DFT results

r²SCAN gives an O atom (bonded to 2 In, 1 Ga and 1 Zn; 3.63 Å from the defect) at an O vacancy (charge +2; the missing O was bonded to 3 In and 1 Zn; nearest metals In at 2.2 Å, In at 2.4 Å, Zn at 2.5 Å, In at 2.5 Å and Zn at 3.1 Å) in amorphous InGaZnO4 (remark: not checked against measurements; a learned potential made the glass; without the cell's charged background, about 0.2 eV higher per unit of positive charge; with the core hole its sign may differ) an initial-state oxygen 1s core-electron binding energy minus its mean value in the film without defects of 0.42 eV and an initial-state oxygen 1s core-electron binding energy minus that of the same atom without the defect of 0.19 eV.